DFT results

1. single oxygen vacancy with an added NH unit near the amorphous HfO2/amorphous InGa3Zn2O8 heterointerface, d_int = 0.2 Å (in a-HfO2, from interface #1): r2SCAN (remark: one site in one model; one charge is only metastable; the glass itself may hold the carrier; the passivant doesn't stay bonded at the defect; includes a wider rearrangement of the stack; the same calculation in HSE06 missed its lab check) +6/+5 CTL referenced to the VBM of amorphous InGa3Zn2O8 0.42 eV, +4/0 CTL referenced to the VBM of amorphous InGa3Zn2O8 1.77 eV
2. near-interfacial O_i defect in an a-Al2O3/a-InGa3Zn2O8 stack, a-InGa3Zn2O8, 0.8 Å from interface 1, bonding 1 O + 1 Zn (charge +1) / 1 Al + 1 Ga + 1 Zn (charge -2): HSE06 (remark: one site in one model; the glass itself may hold the carrier; includes a wider rearrangement of the stack; the defect moves or rebonds away from this site; not converged with the cell's size; its depth differs with its charge; this method missed its lab check) 0/-2 CTL referenced to the VBM of amorphous InGa3Zn2O8 2.09 eV, E_c − E(0/-2), amorphous InGa3Zn2O8 0.77 eV, 0/-2 CTL referenced to the VBM of amorphous Al2O3 1.83 eV, E_c − E(0/-2), amorphous Al2O3 3.60 eV